{"formula": "rhombohedral bismuth telluride", "sg": "R-3m", "xc": "r²SCAN+rVV10", "mean Bader basin volume (Bi) [Å³]": 27.2, "mean Bader basin volume (Te) [Å³]": 40.3}
{"formula": "TiNb4Ir5", "sg": "P4/mmm", "xc": "r²SCAN", "mean Bader basin volume (Ti) [Å³]": 8.3, "mean Bader basin volume (Nb) [Å³]": 12.8, "mean Bader basin volume (Ir) [Å³]": 19.4}
{"formula": "ZnTi4N2S", "sg": "P-6m2", "xc": "r²SCAN", "mean Bader basin volume (Zn) [Å³]": 21.4, "mean Bader basin volume (Ti) [Å³]": 9.4, "mean Bader basin volume (N) [Å³]": 11.7, "mean Bader basin volume (S) [Å³]": 17.9}
{"formula": "Ta4C2SbAs", "sg": "P-6m2", "xc": "r²SCAN", "mean Bader basin volume (Ta) [Å³]": 12.9, "mean Bader basin volume (C) [Å³]": 11.8, "mean Bader basin volume (Sb) [Å³]": 24.2, "mean Bader basin volume (As) [Å³]": 20.1}
{"formula": "CaCuP2", "sg": "Cmcm", "xc": "r²SCAN", "mean Bader basin volume (Ca) [Å³]": 13.2, "mean Bader basin volume (Cu) [Å³]": 13.0, "mean Bader basin volume (P) [Å³]": 21.6}
{"formula": "Ca4In2Al", "sg": "R-3m", "xc": "r²SCAN", "mean Bader basin volume (Ca) [Å³]": 17.3, "mean Bader basin volume (In) [Å³]": 56.2, "mean Bader basin volume (Al) [Å³]": 34.9}
{"formula": "Sc3ZnGa3Ge2", "sg": "P-62m", "xc": "r²SCAN", "mean Bader basin volume (Sc) [Å³]": 11.9, "mean Bader basin volume (Zn) [Å³]": 16.2, "mean Bader basin volume (Ga) [Å³]": 18.8, "mean Bader basin volume (Ge) [Å³]": 24.8}
{"formula": "RbAg3SeS", "sg": "C2/m", "xc": "r²SCAN", "mean Bader basin volume (Rb) [Å³]": 28.2, "mean Bader basin volume (Ag) [Å³]": 19.4, "mean Bader basin volume (Se) [Å³]": 31.6, "mean Bader basin volume (S) [Å³]": 26.5}
{"formula": "Ra2AgIO6", "sg": "Fm-3m", "xc": "r²SCAN", "mean Bader basin volume (Ag) [Å³]": 16.3, "mean Bader basin volume (Ra) [Å³]": 26.2, "mean Bader basin volume (I) [Å³]": 8.6, "mean Bader basin volume (O) [Å³]": 13.5}
{"formula": "La5Y2In4", "sg": "P2/m", "xc": "r²SCAN", "mean Bader basin volume (La) [Å³]": 29.9, "mean Bader basin volume (Y) [Å³]": 19.5, "mean Bader basin volume (In) [Å³]": 37.7}
{"formula": "YAg3Al", "sg": "P21/m", "xc": "r²SCAN", "mean Bader basin volume (Y) [Å³]": 16.3, "mean Bader basin volume (Ag) [Å³]": 22.9, "mean Bader basin volume (Al) [Å³]": 12.8}
{"formula": "Sc3Hg4Cd", "sg": "R-3m", "xc": "r²SCAN", "mean Bader basin volume (Sc) [Å³]": 12.1, "mean Bader basin volume (Hg) [Å³]": 28.3, "mean Bader basin volume (Cd) [Å³]": 20.5}